Ta₄C₅ (space group I4/m) was studied in GGA-PBEsol, where its average volume per atom equals 11.8 Å³/atom.

MoWZr₂S₈ (space group P3m1) was studied in r²SCAN-L, where its DOS within ~0.4 eV of E_F equals 0.240 states/eV per atom.

Within HSE06+D3, Se2S (space group P21) (-1.2% biaxial strain in the (001) plane) (remark: doubtful) is found to have a CBM effective mass of 0.60 m₀.

Within MACE-MPA-0 (machine-learned potential), Cu7Ag (space group P-6m2) (+1.5% biaxial strain in the (10-10) plane) is found to have a strain energy of 3.146 meV per atom and a ⟨σ_∥⟩ (tension positive) of 2.568 GPa.

Ti₂NbMn₃ (space group P4/mmm) (-0.75% [001] uniaxial strain) was studied in GGA-PBEsol, where its reflectance (589 nm) equals 62.32 %, its real refractive index (589 nm) equals 4.748, its extinction coefficient at 589 nm equals 4.167, its real refractive index (193 nm) equals 0.735 and its extinction coefficient at 193 nm equals 2.651.

GaNbCN (space group P6̄m2) was studied in PET-MAD-S 1.6 (machine-learned potential), where its c11 equals 302.5 GPa, its c12 equals 345.9 GPa, its c13 equals 100.2 GPa, its c33 equals 511.2 GPa and its c44 equals 24.33 GPa.

Pb₂Zn₅S₇ (space group R3m) was studied in r²SCAN, where its enthalpy of formation equals -0.81 eV/atom.

Within r²SCAN, CaLaAgSe3 (space group P21/m) is found to have an enthalpy of formation of -1.73 eV/atom.

Within OFR2, SrPbHf₂O₆ (space group Pmma) (Pmma ordering, 67% unlike pairs) (remark: doubtful) is found to have an energy at which optical absorption first reaches 10 per micrometre of 4.162 eV.

Within r²SCAN+D3(BJ), Ti₃Se₅Te (space group R3) is found to have a calculated VBM–CBM gap of 0.00 eV.

Within r²SCAN+D3(BJ), In₂Ga₂SSe₅ (space group P3̄m1) (remark: doubtful: the average over energy may be far from the value at the Fermi level itself, and can even change the other way) is found to have a DOS within ~0.2 eV of E_F of 0.229 states/eV per atom.

HfNbCS (space group P-3m1) was studied in TPSS (remark: doubtful: it includes the strain energy of another functional's geometry), where its E − E(P6̄m2 ordering) equals 3.472 meV per atom.

copper aluminum telluride (space group Pmn2₁) was studied in MACE-MPA-0 (machine-learned potential), where its average volume per atom equals 28.3 Å³/atom.

Within r²SCAN, VTi₂Si₂C₅ (space group P3m1) is found to have a c13 of 116.7 GPa, a c33 of 320.4 GPa, a c44 of 41.41 GPa, a maximum spin magnetic moment on a single atom of 0.499 μB, a ν_VRH of 0.331 and a polycrystalline P-wave velocity of 8.774 km/s.

MgCd₂Zn₄Te₇ (space group R3m) was studied in PET-OMat-S+D3(BJ) (machine-learned potential), where its incompressibility equals 43 GPa.

Y₃PdIn₅ (space group P6̄2m) was studied in MACE-MPA-0 (machine-learned potential), where its enthalpy of formation equals -0.58 eV/atom.